Calculated properties

DFT (r2SCAN) gives double perovskite strontium aluminum tantalate in Fm-3m, No. 225 a heat of formation of -3.38 eV atom⁻¹.
r2SCAN+U predicts that NaYMgWO6 in P2_1, No. 4 has a heat of formation of -2.92 eV atom⁻¹.
DFT (r2SCAN) gives intermetallic FeCo2 in P4/mmm, No. 123 a heat of formation of -0.14 eV atom⁻¹.
DFT (r2SCAN) gives LaBO3 (lanthanum borate) in Pnma, No. 62 a heat of formation of -3.34 eV atom⁻¹.
hybrid DFT (HSE06) predicts that BeZnGeSiAs4 in I-4 has a heat of formation of -0.25 eV atom⁻¹.
r2SCAN+rVV10 predicts that Sn3O2F2 in Fdd2 has a heat of formation of -1.81 eV atom⁻¹.
r2SCANh gives yttrium aluminum nitride (YAl2N3) in Cmc2_1, No. 36 a heat of formation of -1.66 eV atom⁻¹.
DFT (r2SCAN) predicts that GeAs (germanium arsenide) in C2/c, No. 15 has a heat of formation of -0.05 eV atom⁻¹.
DFT (r2SCAN) gives intermetallic YPd in Cmcm, No. 63 a heat of formation of -0.92 eV atom⁻¹. Experiment gives YPd (phase not stated) a formation enthalpy of -190 kJ/mol (298 K, high temperature calorimetry).
DFT (r2SCAN) predicts that iron cobalt phosphide (Fe2Co3P) in P-3m1, No. 164 has a heat of formation of -0.21 eV atom⁻¹.
DFT (PBEsol) predicts that Ti13C12Bi in P3m1, No. 156 has a heat of formation of -0.85 eV atom⁻¹.
PBE0 predicts that SrAl2O4 (strontium aluminate) in P2_1/m, No. 11 has a heat of formation of -3.13 eV atom⁻¹. Measurements on SrAl2O4 (SOL-A) find a formation enthalpy of -559.4 kcal/mol, or -3.465 eV/atom (298 K).
r2SCAN+U gives BaNiP2O7 (barium nickel pyrophosphate) in P2_1/c, No. 14 a heat of formation of -2.61 eV atom⁻¹.
HSEsol predicts that Mg8Hg23BeS32 in P-42m has a heat of formation of -0.61 eV atom⁻¹.
DFT (r2SCAN) gives BeGeAs2 in P4_12_12, No. 92 a heat of formation of -0.15 eV atom⁻¹.
DFT (r2SCAN) gives FeCoB8 in Pmn21 a heat of formation of -0.06 eV atom⁻¹.